{"formula": "clean (110) GaP", "case": "reaction Zn (adatom) + Ga (top layer) → Zn (top layer) + Ga (adatom) (incorporation of an adatom), computational cell spanning 1.25 nm^2", "xc": "RPBE//r²SCAN+rVV10", "remark": "not checked against measurements", "ΔE_inc, negative for favorable incorporation [eV]": -0.22}
{"formula": "SiO2 film on the Si(111) substrate", "case": "added F atom (bonded to 1 Si at 1.61 Å; 1.8 Å into the amorphous SiO2 from the interface) at a Si dangling bond (backed by two O and one Si) with added F (charge 0; 1.6 Å into the amorphous SiO2 from the interface) in a stack", "xc": "HSE06 ΔSCF", "remark": "atoms' shifts narrowly missed their lab check; one small model of the interface", "F 1s BE (vs. Si VBM, calibrated to one measured peak) [eV]": 685.84}
{"formula": "diamond cubic Si", "sg": "Fd-3m", "case": "Pt on Si's site next to Zn on Si's site, charge -1, spin 1/2, about Cs symmetry, nucleus: Zn with 3 Si at 2.35 to 2.37 Å and 1 Pt at 2.54 Å, part of the defect, 2.54 Å from the atom with the most spin", "xc": "HSE", "remark": "sensitive to the k-mesh; rough, as it's sensitive to the k-mesh; the isotropic part lacks core polarization", "isotropic hyperfine coupling constant of ⁶⁷Zn [MHz]": -10.5, "Zn-67 anisotropic HFCC A_dip (A∥ = A_iso + 2A_dip) [MHz]": 2.11}
{"formula": "SiH2Cl2(ads) → SiH2Cl(ads) + Cl(ads) on iPr-amd-precovered (1.3 nm⁻²) Co/Si-terminated CoSi(100)", "case": "1.56 nm² cell, iPr-amd: N,N'-diisopropylacetamidinate", "xc": "harmonic transition-state theory on r²SCAN+rVV10//rev-vdW-DF2", "remark": "the same calculation in rev-vdW-DF2 missed its lab check on clean surfaces' barriers; it may split as it lands; the barrier may be too high, as the path starts above the reactants' lowest state; the slab's lower magnetic state isn't used", "log10 of the forward rate coefficient in s⁻¹ at 200 °C": 6.9, "log10 of the forward rate coefficient in s⁻¹ at 300 °C": 8.0, "log10 of the forward rate coefficient in s⁻¹ at 400 °C": 8.7}
{"formula": "fluorinated monoclinic HfO2 (-111) with 18.3 fluorine atoms per square nanometre, after 4.6 replacements per square nanometre of an O atom by 2 fluorine atoms", "case": "one impact of a neutral 50 eV Ar atom, θ = 0°, aim point 0.1 Å from the topmost Hf atom, impact parameters 1.35 Å to F at 1.2 Å above the top and 1.67 Å to F at 1.0 Å above the top, T = 0 K, depth positive below the host's topmost atom and negative above", "xc": "r²SCAN molecular dynamics", "remark": "one trajectory, not a mean", "projectile depth position (t = 0.8 fs) [angstrom]": -4.41, "projectile depth position (t = 5 fs) [angstrom]": -3.76, "projectile depth position (t = 9.2 fs) [angstrom]": -3.11, "projectile depth position (t = 13.5 fs) [angstrom]": -2.47, "projectile depth position (t = 18.1 fs) [angstrom]": -1.83, "projectile depth position (t = 23.7 fs) [angstrom]": -1.37}
{"formula": "reaction Ta(CH3NCH2)(N(CH3)2)4* → Ta(N(CH3)2)4* + CH3NCH2* on N-terminated ε-TaN(10-11)", "xc": "RPBE//rev-vdW-DF2", "remark": "this method puts whole depositions too far uphill", "reaction energy E_rxn, non-interacting separate adsorbates [eV]": -2.38}
{"formula": "aqueous cleavage of the Si-O bond of Si(OSi(OH)3)2(OH)-OSi(OH)3 (a cluster model of SiO2) by H3PO4", "case": "associative pathway, 3 additional explicit waters, etchant concentration 1 mol/L", "xc": "PBE0-D3(BJ)/SMD//B3LYP-D4", "remark": "this method missed its lab check", "ΔG of the product complex vs. separated reactants (25 °C) [kJ/mol]": 13.1}
{"formula": "crystalline Si3Ge (P-4m2) with 3.8×10²⁰ cm⁻³ of Bi impurities at 3.12% Ge-site occupancy", "case": "chemically ordered alloy, periodic neutral impurities, r2SCAN lattice of the undoped host, spin-orbit coupling neglected", "xc": "LAK on r²SCAN geometries", "remark": "the same calculation in HSE06 missed its lab check", "calculated electron-induced band gap change in the pristine host (jellium model, equal carrier density) [eV]": 0.003}
{"formula": "vapor-phase ligand metathesis of ReCl5 with AlH(CH3)2 giving ReHCl4 and Al(CH3)2Cl", "xc": "PBE0-D3(BJ)//ωB97X-D3(BJ)", "remark": "not checked against measurements; strong spin-orbit coupling is left out", "enthalpy of reaction at 298 K [kJ/mol]": -109.5}
{"formula": "the reaction Al(CH3)3* → Al(CH3)2* + CH3* on Al-terminated Al3Ta(110) precovered with 7.2 Br per nm²", "case": "1.4 nm² cell", "xc": "harmonic transition-state theory on rev-vdW-DF2", "remark": "this method missed its lab check on clean surfaces' barriers; the surface itself rearranges; the layer rearranges into a lower form than its reference; the layer has a lower arrangement that the search missed; counts from the reactant's rearranged layer; may include a further rebuilding of the surface", "log10 of the forward rate coefficient in s⁻¹ at 200 °C": 5.9, "log10 of the forward rate coefficient in s⁻¹ at 300 °C": 6.8, "log10 of the forward rate coefficient in s⁻¹ at 400 °C": 7.5}
{"formula": "α-cristobalite SiO2(101) surface with 4.9 single silanol groups/nm²", "case": "reaction O-H* + Si(OEt)4 + MeNH2 → O-Si(OEt)3* + EtOH + MeNH2 (first ligand exchange), computational cell spanning 1.63 nm^2", "xc": "rev-vdW-DF2//r²SCAN+rVV10", "remark": "not checked against measurements", "pre-reaction co-adsorption energy of both molecules, negative if bound [eV]": -2.02, "reaction energy with reactants and products at infinite separation [eV]": -0.68, "ΔE_rxn (separated reactants → separated products, best site found) [eV]": -1.00, "energy of reaction with all products still adsorbed, relative to the isolated reactants [eV]": -2.33, "E_des of both gaseous products [eV]": 1.65}
{"formula": "AlN(10-10) with OH on every surface Al and H on every surface N, one per atom", "case": "reaction O-H* + WF6 → O-WF5* + HF (first ligand exchange), 0.93 nm² simulation cell", "xc": "r²SCAN+rVV10", "remark": "not checked against measurements; other bonds change too", "adsorption energy before reaction (negative if bound) [eV]": -1.26}